Calculated properties

The reaction O-H* + MoO2Cl2 → O-MoO2Cl* + HCl at a full inhibitor layer of benzotriazole (bound by benzotriazole + OH* → C6H4N3* + H2O; 2.1 per nm²) on a-SiO2 (4.1 OH/nm²) (1.45 nm² surface unit cell, gas-phase pressure of 10 Pa) was studied in transition-state theory on HSE06-D3(BJ)//r2SCAN+rVV10 (remark: not checked against measurements; one patch of a glass that a learned potential made; the slab has a lower form; with estimated vibrations), where its log10 of the net rate per site in s⁻¹, ignoring competing reactions (250 °C) equals -1.8, its log10 of the net rate per site in s⁻¹, ignoring competing reactions (400 °C) equals -1.5 and its log10 of the net rate per site in s⁻¹, ignoring competing reactions (550 °C) equals -1.2.
The reaction HfCl4 → HfCl3* + Cl* at a full inhibitor layer of trichloro(propyl)silane (bound by Si(nPr)Cl3 → SiC3H7* + 3 Cl*; 1.3 per nm²) on bare W(110) (1.48 nm² cell, gas at 10 Pa) was studied in transition-state theory on rev-vdW-DF2//r2SCAN+rVV10 (remark: not checked against measurements; from a constrained structure, not a true saddle; the inhibitors move aside, over an unknown barrier; with estimated vibrations), where its log10 of the net rate per site in s⁻¹, ignoring competing reactions (150 °C) equals 4.2, its log10 of the net rate per site in s⁻¹, ignoring competing reactions (250 °C) equals 3.9 and its log10 of the net rate per site in s⁻¹, ignoring competing reactions (350 °C) equals 1.4.
Within transition-state theory on optB88-vdW//r2SCAN+rVV10, the reaction RuO4 → RuO3* + O* at a full inhibitor layer of butanal (bound by butanal → C4H7O* + ½ H2; 3.8 per nm²) on pristine Ru(0001) (1.57 nm² surface unit cell, gas-phase pressure of 10 Pa) (remark: not checked against measurements; from a constrained structure, not a true saddle; the adsorbed precursor is ionized, so this holds only at about one per cell; the inhibitors move aside, over an unknown barrier; the rate leaves out the wait in a deeper state, so may be far too fast; the top may be a constrained point on the way into the layer; with estimated vibrations) is found to have a log10 of the net rate per site in s⁻¹, ignoring competing reactions (150 °C) of 3.9, a log10 of the net rate per site in s⁻¹, ignoring competing reactions (250 °C) of 3.8 and a log10 of the net rate per site in s⁻¹, ignoring competing reactions (350 °C) of 3.4.
Within transition-state theory on r2SCAN+rVV10, the reaction HfCl4 → HfCl3* + Cl* at a full inhibitor layer of pyridine (bound by pyridine → C5H4N* + ½ H2; 4.7 per nm²) on pristine Cu(111) (1.48 nm² surface unit cell, gas-phase pressure of 10 Pa) (remark: not checked against measurements; the inhibitors move aside, over an unknown barrier; the product can fall back, so it assumes a further step that takes 1 s; with estimated vibrations) is found to have a log10 of the net rate per site in s⁻¹, ignoring competing reactions (150 °C) of -16.6, a log10 of the net rate per site in s⁻¹, ignoring competing reactions (250 °C) of -15.7 and a log10 of the net rate per site in s⁻¹, ignoring competing reactions (350 °C) of -15.1.
The reaction HfCl4 → HfCl3* + Cl* at a full inhibitor layer of pyridine (bound by pyridine → C5H4N* + ½ H2; 4.5 per nm²) on bare TiN(100) (1.78 nm² cell, gas at 10 Pa) was studied in transition-state theory on optB88-vdW//r2SCAN+rVV10 (remark: not checked against measurements; from a constrained structure, not a true saddle; other bonds change too; the inhibitors move aside, over an unknown barrier; the product can fall back, so it assumes a further step that takes 1 s; the top may be a constrained point on the way into the layer; with estimated vibrations), where its log10 of the net rate per site in s⁻¹, ignoring competing reactions (150 °C) equals -17.5, its log10 of the net rate per site in s⁻¹, ignoring competing reactions (250 °C) equals -15.7 and its log10 of the net rate per site in s⁻¹, ignoring competing reactions (350 °C) equals -15.2.
The reaction O-H* + MoO2Cl2 → O-MoO2Cl* + HCl at a full inhibitor layer of butylamine (bound by BuNH2 + OH* → C4H10N* + H2O; 3.6 per nm²), less one molecule per cell, on amorphous Al2O3 with 7.2 OH per nm² (1.11 nm² cell, gas at 10 Pa) was studied in transition-state theory on HSE06-D3(BJ)//r2SCAN+rVV10 (remark: not checked against measurements; an unconfirmed saddle; one patch of a glass that a learned potential made; the separated products may be too high; the slab has a lower form; with estimated vibrations), where its log10 of the net rate per site in s⁻¹, ignoring competing reactions (250 °C) equals 4.2, its log10 of the net rate per site in s⁻¹, ignoring competing reactions (400 °C) equals 4.0 and its log10 of the net rate per site in s⁻¹, ignoring competing reactions (550 °C) equals 3.5.
The reaction [CH3O3S]* + Ru(tmm)(CO)3 → [CH3O3S]Ru(tmm)(CO)2* + CO (Ru(tmm)(CO)3 = tricarbonyl(trimethylenemethane)ruthenium) at a full inhibitor layer of methanesulfonic acid (bound by MeSO3H + NH2* → CH3SO3* + NH3; 3.4 per nm²) on amorphous Si3N4 with 4.3×10¹⁴ cm⁻² NH2 and 4.3×10¹⁴ cm⁻² NH (1.16 nm² surface unit cell, gas-phase pressure of 10 Pa) was studied in transition-state theory on rev-vdW-DF2//r2SCAN+rVV10 (remark: not checked against measurements; an unconfirmed saddle; its edge-sharing tetrahedra may be unusually reactive; one patch of a glass that a learned potential made; the slab has a lower form; with estimated vibrations), where its log10 of the net rate per site in s⁻¹, ignoring competing reactions (150 °C) equals -17.1, its log10 of the net rate per site in s⁻¹, ignoring competing reactions (250 °C) equals -13.9 and its log10 of the net rate per site in s⁻¹, ignoring competing reactions (350 °C) equals -11.6.
Within transition-state theory on r2SCAN+rVV10, the reaction Ru(tmm)(CO)3 → Ru(tmm)(CO)2* + CO (Ru(tmm)(CO)3 = tricarbonyl(trimethylenemethane)ruthenium) on amorphous InGaZnO4 with 6.9 OH per nm² (1.16 nm² cell, gas at 10 Pa) (remark: this method missed its lab check on sticking probabilities; one patch of a glass that a learned potential made; the slab has a lower form; with estimated vibrations) is found to have a log10 of the net rate per site in s⁻¹, ignoring competing reactions (150 °C) of -9.3, a log10 of the net rate per site in s⁻¹, ignoring competing reactions (250 °C) of -7.6, a log10 of the net rate per site in s⁻¹, ignoring competing reactions (350 °C) of -6.5 and a log10 of the net rate per site in s⁻¹, ignoring competing reactions (450 °C) of -5.6.
The reaction O-H* + Hf(MeCp)2Me2 → O-Hf(MeCp)2Me* + CH4 (Hf(MeCp)2Me2 = dimethylbis(methylcyclopentadienyl)hafnium) at a full inhibitor layer of acetic acid (bound by AcOH + OH* → C2H3O2* + H2O; 6.7 per nm²), less one molecule per cell, on amorphous HfO2 with 6.7 OH per nm² (1.19 nm² cell, gas at 10 Pa) was studied in transition-state theory on optB88-vdW//r2SCAN+rVV10 (remark: not checked against measurements; a surface atom is drawn up, over an unknown barrier; an unconfirmed saddle; one patch of a glass that a learned potential made; with estimated vibrations), where its log10 of the net rate per site in s⁻¹, ignoring competing reactions (150 °C) equals -6.6, its log10 of the net rate per site in s⁻¹, ignoring competing reactions (250 °C) equals -5.8 and its log10 of the net rate per site in s⁻¹, ignoring competing reactions (350 °C) equals -5.2.
The reaction Si-H* + butanal → Si-(butanal·H)* on Si(100)-(2×1) with H-Si-Si-H surface dimers (one H per dimer atom) (1.18 nm² surface unit cell, gas-phase pressure of 10 Pa) was studied in transition-state theory on ωB97M-V//r2SCAN+rVV10 (remark: r2SCAN+rVV10 missed its lab check on sticking probabilities), where its log10 of the net rate per site in s⁻¹, ignoring competing reactions (150 °C) equals -11.7, its log10 of the net rate per site in s⁻¹, ignoring competing reactions (250 °C) equals -9.6, its log10 of the net rate per site in s⁻¹, ignoring competing reactions (350 °C) equals -8.1 and its log10 of the net rate per site in s⁻¹, ignoring competing reactions (450 °C) equals -7.0.
The reaction OH* + BuPO3H2 → O2P(OH)Bu* + H2O (BuPO3H2 = butylphosphonic acid) on model native oxide of W: a-WO3, 4.1 OH nm⁻² (1.46 nm² surface unit cell, gas-phase pressure of 10 Pa) was studied in transition-state theory on rev-vdW-DF2//r2SCAN+rVV10 (remark: this method missed its lab check on sticking probabilities; an upper limit; from a constrained structure, not a true saddle; one patch of a glass that a learned potential made; with estimated vibrations), where its log10 of the net rate per site in s⁻¹, ignoring competing reactions (150 °C) equals -1.5, its log10 of the net rate per site in s⁻¹, ignoring competing reactions (250 °C) equals 0.5, its log10 of the net rate per site in s⁻¹, ignoring competing reactions (350 °C) equals -0.1 and its log10 of the net rate per site in s⁻¹, ignoring competing reactions (450 °C) equals -0.6.
The reaction [C2H5O]* + Hf(NMe2)4 → NMe2* + [C2H5O]Hf(NMe2)3 (Hf(NMe2)4 = tetrakis(dimethylamido)hafnium) at a full inhibitor layer of ethanol (bound by EtOH + OH* → C2H5O* + H2O; 5.6 per nm²), less one molecule per cell, on Cu2O(100) with 5.6 bridging OH per nm² (a model of copper's native oxide) (1.43 nm² cell, gas at 10 Pa) was studied in transition-state theory on rev-vdW-DF2//r2SCAN+rVV10 (remark: not checked against measurements; from a constrained structure, not a true saddle; in the adsorbed product the ligand only bridges to the surface; other bonds change too; with estimated vibrations), where its log10 of the net rate per site in s⁻¹, ignoring competing reactions (150 °C) equals -33.3, its log10 of the net rate per site in s⁻¹, ignoring competing reactions (250 °C) equals -28.2 and its log10 of the net rate per site in s⁻¹, ignoring competing reactions (350 °C) equals -24.7.
Within transition-state theory on optB88-vdW//r2SCAN+rVV10, the reaction [C5H7O2]* + Mo(NtBu)2(NMe2)2 → NMe2* + [C5H7O2]Mo(NtBu)2(NMe2)* (Mo(NtBu)2(NMe2)2 = bis(tert-butylimido)bis(dimethylamido)molybdenum) at a full inhibitor layer of acetylacetone (enol) (bound by Hacac → C5H7O2* + ½ H2; 3.3 per nm²) on bare Mo(110) (1.54 nm² cell, gas at 10 Pa) (remark: not checked against measurements; from a constrained structure, not a true saddle; the final products' energy is unknown; with estimated vibrations) is found to have a log10 of the net rate per site in s⁻¹, ignoring competing reactions (150 °C) of -49.2, a log10 of the net rate per site in s⁻¹, ignoring competing reactions (250 °C) of -41.0 and a log10 of the net rate per site in s⁻¹, ignoring competing reactions (350 °C) of -35.5.
Within transition-state theory on r2SCAN+rVV10, the reaction O-[C4H12NSi]* + TiCl4 → O-TiCl3* + [C4H12NSi]Cl* at a full inhibitor layer of bis(dimethylamino)dimethylsilane (bound by SiMe2(NMe2)2 + H* → SiC4H12N* + C2H7N; 2.0 per nm²), less one molecule per cell, on a-TiO2 (4.1 OH/nm²) (1.46 nm² surface unit cell, gas-phase pressure of 10 Pa) (remark: not checked against measurements; one patch of a glass that a learned potential made; the product can fall back, so it assumes a further step that takes 1 s; with estimated vibrations) is found to have a log10 of the net rate per site in s⁻¹, ignoring competing reactions (150 °C) of -3.2, a log10 of the net rate per site in s⁻¹, ignoring competing reactions (250 °C) of -5.0 and a log10 of the net rate per site in s⁻¹, ignoring competing reactions (350 °C) of -6.3.
Within transition-state theory on ωB97M-V//r2SCAN+rVV10, the reaction N-H* + GeCl4 → N-GeCl3* + HCl on a-Si2N2O with NH2, OH and NH surface densities of 1.7, 3.4 and 3.4 nm⁻² (1.18 nm² surface unit cell, gas-phase pressure of 10 Pa) (remark: r2SCAN+rVV10 missed its lab check on sticking probabilities; includes a surface proton's move; its edge-sharing tetrahedra may be unusually reactive; one patch of a glass that a learned potential made; the slab has a lower form) is found to have a log10 of the net rate per site in s⁻¹, ignoring competing reactions (150 °C) of -2.3, a log10 of the net rate per site in s⁻¹, ignoring competing reactions (250 °C) of -2.1, a log10 of the net rate per site in s⁻¹, ignoring competing reactions (350 °C) of -1.9 and a log10 of the net rate per site in s⁻¹, ignoring competing reactions (450 °C) of -1.7.
The reaction BuSH → SBu* + H* (by S-H scission; BuSH = butanethiol) on pristine Ir(111) (1.02 nm² surface unit cell, gas-phase pressure of 10 Pa) was studied in transition-state theory on optB88-vdW//r2SCAN+rVV10 (remark: r2SCAN+rVV10 missed its lab check on sticking probabilities), where its log10 of the net rate per site in s⁻¹, ignoring competing reactions (150 °C) equals 4.4, its log10 of the net rate per site in s⁻¹, ignoring competing reactions (250 °C) equals 4.4, its log10 of the net rate per site in s⁻¹, ignoring competing reactions (350 °C) equals 4.3 and its log10 of the net rate per site in s⁻¹, ignoring competing reactions (450 °C) equals 4.3.